DFT results

[HSE06+D3] Bi2Ga4S9 (space group #11): magnetic moment = 0.00 μ_B/atom